Calculations on the band of the bend of OH bonded to Si (mixed with the Si-O stretch of OH bonded to Si; motion of the slab's own bonds; the higher in wavenumber of 2 such; one mode per cell) at the reacting site after the step O-HfCl3* + H2O → O-HfCl2(OH)* + HCl (earlier: HfCl4 binds at O-H and loses Cl as HCl) on OH-terminated α-cristobalite SiO2(101) with 4.9 single Si-OH groups per nm² (1.6 nm² cell) with r2SCAN+rVV10 (remark: not checked against measurements; the product may have lower forms) yield an IR intensity per cell with the field normal to the surface of 2.6 km/mol. Calculations on sulfur hopping between interstitial positions in IGZO in #10 (with its cations ordered, path: the lowest for long-range travel along one line, charge +2) with DFT-HSE06 (remark: a rival form or path lies close; not checked against measurements) yield a pressure derivative of the migration barrier, dE_m/dP of 4.7 Å^3, a strain derivative of the migration barrier for biaxial strain in the (001) plane (tensile positive) of 135 meV/% and a strain derivative of the migration barrier for uniaxial stress along [100] (tensile strain positive) of 59 meV/%. With rev-vdW-DF2//r2SCAN+rVV10, we obtain for the reaction O-[C3H9Si]* + GaCl3 → O-GaCl2* + [C3H9Si]Cl at a full inhibitor layer of (dimethylamino)trimethylsilane (bound by SiMe3(NMe2) + H* → SiC3H9* + C2H7N; 2.7 per nm²) on amorphous Al2O3 with 7.2 OH per 100 Å² of surface (1.11 nm² cell) (remark: not checked against measurements; one patch of a glass that a learned potential made; the slab has a lower form) a transition-state energy relative to the separated reactants of 0.42 eV, an Ea from the adsorbed state of 1.47 eV, a ΔE, separated reactants → adsorbed products of 0.09 eV and a reaction energy from the separated reactants to the separated products of 0.23 eV. Calculations on the band of the antisymmetric N-C stretch of CH3 bonded to N (mixed with the rock of CH3 bonded to N; 2 modes per cell) at the reacting site after the step Si-H* + HfCp(NMe2)3 → Si-Hf(C5H5)(NMe2)2* + HNMe2 on Si(100)-(2×1)-H phase with all dimers doubly occupied as H–Si–Si–H (1.2 nm² cell) with rev-vdW-DF2 (remark: not checked against measurements; the product may have lower forms) yield an IR intensity per cell with the field normal to the surface of 12 km/mol.